Simulation summary

With r2SCAN+rVV10, we obtain for a Cl atom (bonded to 3 Co of the surface) of reacted ClF3 (split into Cl (on Co) and 3 × F (on Co)) on bare Co(0001) (coverage 1.19 per nm²) (remark: other products may be lower) a smallest r(Cl–Co) to a substrate atom of 2.28 Å, a Cl-Co bond length to surface (max) of 2.41 Å and a vertical position with respect to the top non-H surface atom prior to adsorption of 1.9 Å.